Simulation summary

- lanthanum cobaltate (Imma), -3% biaxial strain parallel to (010): DFT-PBEsol first-shell Co bond distance (max.) 1.980 Å, strain component in the direction normal to (010) 3.483 %
- MnFe3Ni3Co (Pmm2): DFT-PBEsol first-shell Co bond distance (max.) 2.829 Å
- CoNiB (Ima2): DFT-PBEsol first-shell Co bond distance (max.) 2.661 Å
- NiCo<sub>3</sub>Si<sub>8</sub> (Cmmm), +0.8% biaxial strain parallel to (010): DFT-PBE first-shell Co bond distance (max.) 2.333 Å, strain component in the direction normal to (010) -0.956 %